{"formula": "interface-adjacent O vacancy for o-Hf0.5Zr0.5O2(100) on a-SiO2", "case": "5.8 Å from interface 2 in a-SiO2, coordinated by 2 Si", "xc": "DFT-HSE06", "remark": "one site in one model; a metastable level; this method missed its lab check", "transition level above valence band of orthorhombic Hf0.5Zr0.5O2 (+2/+1) [eV]": 1.24, "transition level below conduction band of orthorhombic Hf0.5Zr0.5O2 (+2/+1) [eV]": 4.32, "transition level above valence band of amorphous SiO2 (+2/+1) [eV]": 1.83, "transition level below conduction band of amorphous SiO2 (+2/+1) [eV]": 5.64, "transition level above valence band of orthorhombic Hf0.5Zr0.5O2 (+1/0) [eV]": 0.87, "transition level below conduction band of orthorhombic Hf0.5Zr0.5O2 (+1/0) [eV]": 4.70}
{"formula": "interface-adjacent O vacancy for o-Hf0.5Zr0.5O2(100) on a-Al2O3", "case": "0.0 Å deep in the a-Al2O3 layer measured from interface 1, bonded to 2 Al, 1 Hf and 1 Zr", "xc": "TASK", "remark": "one site in one model; a lower structure may be missing; the same calculation in HSE06 missed its lab check", "transition level above valence band of orthorhombic Hf0.5Zr0.5O2 (+2/+1) [eV]": 3.91}